formula, case, method, remark, vertical distance of the precursor's Ru above the undisturbed layer's highest heavy atom [Å]
amorphous MoO3 with 4.1 OH per nm² (a model of molybdenum's native oxide), "bis(ethylcyclopentadienyl)ruthenium adsorbed on a full inhibitor layer of acetic acid (bound by AcOH + OH* → C2H3O2* + H2O; 4.1 per nm²), less one molecule per cell,, 1.46 nm² cell", r²SCAN+rVV10, a structure isn't fully relaxed; one patch of a glass that a learned potential made; the reference layer relaxed to a lower form, 1.5